Calculated properties

At the DFT-PBE level, Ga4PAsSb2 [#8] shows a volume of 26 Å^3/atom.

According to PBE+D3(BJ), P2TeO8 [#12] has a volume of 13 Å^3/atom.

At the DFT-PBE level, Bi2CrO6 [#121] shows a volume of 15 Å^3/atom.

At the DFT (r2SCAN) level, Ba2VRuO6 [P4/mmm] (remark: doubtful: it includes the strain energy of another functional's geometry) shows a formation energy of -2.5 eV atom⁻¹.

According to DFT-PBE, Pb3CdS4 [#166] (remark: doubtful) has an electron effective mass of 0.18 m_e.

At the PBE+U level, GdRuC4 [#55] shows a calculated lowest unoccupied minus highest occupied band energy on the Brillouin-zone sampling grid (can exceed the band gap, 0 if smaller than 0.1 eV) of 0.00 eV.

At the MACE-MPA-0+D3(BJ) (machine-learned potential) level, BaSrTi2O6 [#225] (ε_biax = +3% in the (001) plane, all other strains zero) shows a strain energy of 27.27 meV/atom and an average in-plane stress (σxx + σyy)/2 (tensile > 0) of 10.76 GPa.

At the DFT (LDA) level, MgTiO3 [P4mm] shows a total (electronic + ionic) dielectric constant of 17. Measurements on MgTiO3 (R-3) find a static permittivity of 16 (microwave circulator material).